Calculated properties

We ran r²SCAN on trigonal lanthanum aluminum iridium oxide (LaAlIrO6) (P-31c) and found that its Al quadrupolar coupling constant CQ (absolute value) is 0.805 MHz, its highest nuclear quadrupole resonance frequency of aluminum is 0.237 MHz, its oxygen electric field gradient (Vzz) is 7.29 ×10²¹ V/m², its quadrupole asymmetry parameter for oxygen is 0.18, its O quadrupolar coupling constant CQ (absolute value) is 4.52 MHz and its highest nuclear quadrupole resonance frequency of oxygen is 1.35 MHz. We ran r2SCAN+rVV10 on K2NaInAs2 (Ibam) and found that its Na quadrupolar coupling constant CQ (absolute value) is 1.78 MHz, its highest nuclear quadrupole resonance frequency of sodium is 0.892 MHz, its indium electric field gradient (Vzz) is 1.53 ×10²¹ V/m², its quadrupole asymmetry parameter for indium is 0.05, its In quadrupolar coupling constant CQ (absolute value) is 28.6 MHz and its highest nuclear quadrupole resonance frequency of indium is 4.76 MHz.